crystal  symmetry  case  theory  result
monoclinic Ca$_{2}$VCl$_{6}$  No. 12  -  r2SCAN+U+rVV10  4-phonon to total scattering rate ratio τ$_{4ph}$⁻¹/τ$_{tot}$⁻¹ for heat-carrying modes (phonon BTE, r2SCAN+U, 300 K) 16.0 %; MFP above which phonons contribute half of κ$_{L}$ at room temperature from the Boltzmann transport equation with r²SCAN+U 14.1 nm
monoclinic Ca$_{2}$Ti$_{3}$O$_{8}$  No. 12  -  r2SCAN+U  4-phonon to total scattering rate ratio τ$_{4ph}$⁻¹/τ$_{tot}$⁻¹ for heat-carrying modes (phonon BTE, r2SCAN+U, 300 K) 11.9 %
monoclinic Ca$_{2}$W$_{3}$O$_{8}$  No. 8  -  r2SCAN+U  4-phonon to total scattering rate ratio τ$_{4ph}$⁻¹/τ$_{tot}$⁻¹ for heat-carrying modes (phonon BTE, r2SCAN+U, 300 K) 2.6 %
VSCl  C2/m  temperature: 300  r2SCAN+U+rVV10  4-phonon to total scattering rate ratio τ$_{4ph}$⁻¹/τ$_{tot}$⁻¹ for heat-carrying modes (phonon BTE, r2SCAN+U, 300 K) 4.1 %; MFP above which phonons contribute half of κ$_{L}$ at room temperature from the Boltzmann transport equation with r²SCAN+U 34.2 nm
orthorhombic Ga$_{2}$VO$_{4}$  No. 74  -  r2SCAN+U+rVV10  4-phonon to total scattering rate ratio τ$_{4ph}$⁻¹/τ$_{tot}$⁻¹ for heat-carrying modes (phonon BTE, r2SCAN+U, 300 K) 3.0 %; MFP above which phonons contribute half of κ$_{L}$ at room temperature from the Boltzmann transport equation with r²SCAN+U 119.6 nm
triclinic Na$_{2}$Ni$_{3}$O$_{5}$  No. 2  temperature: 300  r2SCAN+U  4-phonon to total scattering rate ratio τ$_{4ph}$⁻¹/τ$_{tot}$⁻¹ for heat-carrying modes (phonon BTE, r2SCAN+U, 300 K) 16.9 %; MFP above which phonons contribute half of κ$_{L}$ at room temperature from the Boltzmann transport equation with r²SCAN+U 15.8 nm
corundum-type In2O3  R-3c  -  r2SCAN+U  4-phonon to total scattering rate ratio τ$_{4ph}$⁻¹/τ$_{tot}$⁻¹ for heat-carrying modes (phonon BTE, r2SCAN+U, 300 K) 4.2 %
delafossite CuGaO2  R-3m  -  r2SCAN+U  4-phonon to total scattering rate ratio τ$_{4ph}$⁻¹/τ$_{tot}$⁻¹ for heat-carrying modes (phonon BTE, r2SCAN+U, 300 K) 15.8 %
rhombohedral CaCoF$_{6}$  No. 148  temperature: 300, grain: 20  r2SCAN+U  4-phonon to total scattering rate ratio τ$_{4ph}$⁻¹/τ$_{tot}$⁻¹ for heat-carrying modes (phonon BTE, r2SCAN+U, 300 K) 27.2 %; MFP above which phonons contribute half of κ$_{L}$ at room temperature from the Boltzmann transport equation with r²SCAN+U 13.0 nm
Cu2CoTeO6  I212121  -  r2SCAN+U+rVV10  4-phonon to total scattering rate ratio τ$_{4ph}$⁻¹/τ$_{tot}$⁻¹ for heat-carrying modes (phonon BTE, r2SCAN+U, 300 K) 19.0 %; MFP above which phonons contribute half of κ$_{L}$ at room temperature from the Boltzmann transport equation with r²SCAN+U 33.6 nm
tetragonal Rb$_{2}$NaVOF$_{5}$  No. 107  temperature: 300  r2SCAN+U  4-phonon to total scattering rate ratio τ$_{4ph}$⁻¹/τ$_{tot}$⁻¹ for heat-carrying modes (phonon BTE, r2SCAN+U, 300 K) 16.7 %; MFP above which phonons contribute half of κ$_{L}$ at room temperature from the Boltzmann transport equation with r²SCAN+U 20.2 nm
monoclinic CuAsO$_{4}$  No. 15  -  r2SCAN+U  4-phonon to total scattering rate ratio τ$_{4ph}$⁻¹/τ$_{tot}$⁻¹ for heat-carrying modes (phonon BTE, r2SCAN+U, 300 K) 10.7 %
orthorhombic Fe$_{2}$GeO$_{5}$  No. 58  temperature: 300  r2SCAN+U  4-phonon to total scattering rate ratio τ$_{4ph}$⁻¹/τ$_{tot}$⁻¹ for heat-carrying modes (phonon BTE, r2SCAN+U, 300 K) 8.3 %; MFP above which phonons contribute half of κ$_{L}$ at room temperature from the Boltzmann transport equation with r²SCAN+U 52.3 nm
triclinic Gd$_{3}$CuO$_{6}$  No. 2  temperature: 300, grain: 50  r2SCAN+U  4-phonon to total scattering rate ratio τ$_{4ph}$⁻¹/τ$_{tot}$⁻¹ for heat-carrying modes (phonon BTE, r2SCAN+U, 300 K) 13.4 %; MFP above which phonons contribute half of κ$_{L}$ at room temperature from the Boltzmann transport equation with r²SCAN+U 19.1 nm; r2SCAN+U lattice thermal conductivity at room temperature for a grain size of 50 nm, normalized to the bulk value 66.2 %
ceria (CeO$_{2}$)  -  -  r2SCAN+U  4-phonon to total scattering rate ratio τ$_{4ph}$⁻¹/τ$_{tot}$⁻¹ for heat-carrying modes (phonon BTE, r2SCAN+U, 300 K) 4.7 %; gain in phonon thermal conductivity at room temperature with a single isotope per element (r2SCAN with a Hubbard U) 0.2 %
quadruple perovskite YCu$_{3}$Cr$_{4}$O$_{12}$  -  -  r2SCAN+U  4-phonon to total scattering rate ratio τ$_{4ph}$⁻¹/τ$_{tot}$⁻¹ for heat-carrying modes (phonon BTE, r2SCAN+U, 300 K) 7.5 %
Cr4SnS8  F-43m  temperature: 300  r2SCAN+U  4-phonon to total scattering rate ratio τ$_{4ph}$⁻¹/τ$_{tot}$⁻¹ for heat-carrying modes (phonon BTE, r2SCAN+U, 300 K) 3.0 %; MFP above which phonons contribute half of κ$_{L}$ at room temperature from the Boltzmann transport equation with r²SCAN+U 149.2 nm
orthorhombic Ni$_{4}$TiGeO$_{8}$  No. 71  temperature: 300  r2SCAN+U  4-phonon to total scattering rate ratio τ$_{4ph}$⁻¹/τ$_{tot}$⁻¹ for heat-carrying modes (phonon BTE, r2SCAN+U, 300 K) 9.4 %; MFP above which phonons contribute half of κ$_{L}$ at room temperature from the Boltzmann transport equation with r²SCAN+U 30.5 nm
orthorhombic ScVO$_{3}$  No. 73  temperature: 300  r2SCAN+U  4-phonon to total scattering rate ratio τ$_{4ph}$⁻¹/τ$_{tot}$⁻¹ for heat-carrying modes (phonon BTE, r2SCAN+U, 300 K) 2.2 %; MFP above which phonons contribute half of κ$_{L}$ at room temperature from the Boltzmann transport equation with r²SCAN+U 86.4 nm
A-site-ordered perovskite NdCu3Fe4O12  -  -  r2SCAN+U  4-phonon to total scattering rate ratio τ$_{4ph}$⁻¹/τ$_{tot}$⁻¹ for heat-carrying modes (phonon BTE, r2SCAN+U, 300 K) 3.4 %
orthorhombic MnFeSiO$_{4}$  No. 62  temperature: 300  r2SCAN+U  4-phonon to total scattering rate ratio τ$_{4ph}$⁻¹/τ$_{tot}$⁻¹ for heat-carrying modes (phonon BTE, r2SCAN+U, 300 K) 9.7 %; MFP above which phonons contribute half of κ$_{L}$ at room temperature from the Boltzmann transport equation with r²SCAN+U 14.6 nm
orthorhombic LaMoO$_{3}$  No. 62  temperature: 300  r2SCAN+U  4-phonon to total scattering rate ratio τ$_{4ph}$⁻¹/τ$_{tot}$⁻¹ for heat-carrying modes (phonon BTE, r2SCAN+U, 300 K) 8.4 %; MFP above which phonons contribute half of κ$_{L}$ at room temperature from the Boltzmann transport equation with r²SCAN+U 45.0 nm; gain in phonon thermal conductivity at room temperature with a single isotope per element (r2SCAN with a Hubbard U) 0.99 %